Simulation summary

Q: What does r2SCAN meta-GGA give for Zn substituting for Ga in Hf2GaC (P63/mmc) (1 in 8)?
A: The cell length a is 3.278 Å, the lattice constant c is 13.94 Å, the mean dopant-site bond length (CN = 12) is 3.103 Å and the volume change per atom is 0.128 %.

Task: estimate the GGA-PBEsol result for Se substituting for In in InNbO4 (P2/c) (1 in 4).
Answer: total spin moment per cell 1 μB

Task: estimate the DFT-LDA result for BeMgSe$_{2}$(110) surface (I-42d) (8.0 Å slab) (remark: doubtful: it includes the strain energy of another functional's geometry).
Answer: surface formation energy 0.61 J/m²

Q: What does r2SCAN+rVV10 give for Al at the Ga position (4-fold site) in CoGa$_{4}$RuSc$_{3}$ (P3) (1 of 12 replaced)?
A: The substitutional energy is 0.07 eV.

Task: estimate the r2SCAN meta-GGA result for Cu$_{3}$MgZn$_{2}$(10-10) surface (P6$_{3}$/mmc) (10.8 Å slab).
Answer: DOS within ~0.2 eV of E$_{F}$ 0.344 states/eV per atom

Task: estimate the HSE03 result for Cl$_{5}$Cs$_{2}$FIr(100) surface (I4mm) (14.2 Å slab) (remark: doubtful: this k-mesh is coarse for a metal).
Answer: ionization energy 6.83 eV

Task: estimate the r2SCAN meta-GGA result for C$_{2}$N$_{2}$TaTi$_{3}$ (R-3m).
Answer: cell length a 3.056 Å and lattice constant c 29.90 Å

Task: estimate the MACE-MPA-0 (machine-learned potential) result for HfNi$_{2}$Ru$_{4}$Zn (Amm2).
Answer: V/N 14.1 Å³ per atom